Computed values

With r²SCAN+D4, we obtain for trigonal LiCd2BrCl4 (space group #164) a calculated band gap of 3.64 eV. With r²SCAN, we obtain for tetragonal ZrAs2 (space group #129) a density of 6.92 g/cm³, an energy above competing phases of 25 meV/atom, a cohesive energy of 4.74 eV/atom and a states at Fermi level of 0.33 per eV per atom. Calculations on tetragonal LiAl2 (space group #129) with GGA-PBEsol yield a magnetic moment of 0.00 μB/atom. With r²SCAN+rVV10, we obtain for YAl2Si2 (space group P-3m1) a formation energy of -0.42 eV/atom. With r²SCAN, we obtain for monoclinic Zn2Pt3O8 (space group #12) a Debye mean of the sound speeds of 2.55 km/s, a highest sound speed in any direction of 5.98 km/s, a lowest sound speed in any direction of 1.78 km/s, an acoustic impedance of a polycrystal of 45.0 MRayl and a least lattice thermal conductivity at 300 K by Cahill's model of 0.93 W/(m K). With r²SCAN, we obtain for KF3 (space group R-3m) a magnetic moment of 0.00 μB/atom. Calculations on 2H-TaTe2 (space group P63/mmc) with r²SCAN yield a formation energy of -0.41 eV/atom. With r²SCAN+rVV10, we obtain for orthorhombic Ba5As4 (space group #64) a volume of 34.5 Å³/atom. With r²SCAN, we obtain for LiCu3S8 (space group C2/m) a volume of 16.6 Å³/atom. Calculations on tetragonal MoTcRh2 (space group #119) with GGA-PBEsol yield a formation energy of -0.10 eV/atom. Measurements on GaSe (phase not stated) find an electron mass of 0.17 m_e (in the basal plane, direct-gap conduction band minimum) and a hole mass of 0.5 m_e (density-of-states, approximate value, p-type, Hall constant). With r²SCAN+rVV10, we obtain for monoclinic GaSe (space group #12) a density-of-states mass of the electrons of 0.25 mₑ, an electron mass in the lightest direction of 0.18 mₑ, an electron mass in the heaviest direction of 0.40 mₑ, an electrons' distance to the next band at their edge of 0.53 eV, a density-of-states mass of the holes of 1.39 mₑ and a hole mass in the lightest direction of 0.35 mₑ. Calculations on antifluorite Na2S (space group Fm-3m) with evGW0 from PBE yield a least direct gap by evGW0 of 4.80 eV. In experiments on SrWO4 (I41/a), the refractive index is 1.8719 (at 589 nm, along c). With r²SCAN, of the electrons alone, at long wavelengths, we obtain for scheelite-type SrWO4 a refractive index of 1.828 and a birefringence of 0.008. With r²SCAN, we obtain for cubic LiBH4 (space group #198) (remark: without LO-TO splitting) a highest zone-center phonon of 2486 cm-1. Calculations on orthorhombic Ba6HfTi5O18 (space group #38) with r²SCAN+rVV10 yield a density of 6.42 g/cm³, an energy above competing phases of 4 meV/atom and a cohesive energy of 6.72 eV/atom. Calculations on Na4AgCl5 (space group I4/m) (temperature: 250) with Boltzmann equation in PET-MAD, on a structure that the potential relaxed and DFT didn't yield a share of the lattice thermal conductivity that is tunnelling between modes at 250 K by the Boltzmann equation in a learned potential of 22 %, a share of the heat-carrying phonons' scattering that is by four-phonon collisions at 250 K by the Boltzmann equation in a learned potential of 16 % and a free path beyond which half of the heat is carried at 250 K by the Boltzmann equation in a learned potential of 6.4 nm. With PBEsol, from the optical spectrum, we obtain for trigonal ScI2 (space group #164) (wavelength: 633, thickness: 10) a plasma energy of the free electrons of 3.22 eV. Calculations on monoclinic YB3O6 (space group #5) with r²SCAN yield a volume of 11.8 Å³/atom. Calculations on rhombohedral BaPb2Bi2Sb2 (space group #166) with r²SCAN yield a density of 7.74 g/cm³, an energy above competing phases of 3 meV/atom, a cohesive energy of 2.91 eV/atom and a states at Fermi level of 0.03 per eV per atom. Calculations on Hg7As6O18 (space group R32) with r²SCAN yield a density-of-states mass of the electrons of 0.22 mₑ, an electron mass in the lightest direction of 0.13 mₑ, an electron mass in the heaviest direction of 0.29 mₑ, an electrons' distance to the next band at their edge of 1.95 eV, a density-of-states mass of the holes of 9.72 mₑ and a hole mass in the lightest direction of 3.13 mₑ. Calculations on RbMn2AuAs2 (space group I4/mmm) with r²SCAN+rVV10 yield a largest atomic moment of 4.04 μB, a magnetisation of 0.00 T and a lead of parallel spins over the best other order of -393 meV per magnetic atom. With r²SCAN+rVV10, we obtain for In3Te4I (space group Cm) a volume of 37.1 Å³/atom. Calculations on tetragonal CuAlGeSe4 (space group #82) with HSE06 with spin-orbit coupling where it matters yield an electron effective mass of 0.55 m_e. With DD-r²SCANH with spin-orbit coupling, we obtain for Na2LiGa3Te6 (space group Fdd2) a calculated band gap of 2.71 eV.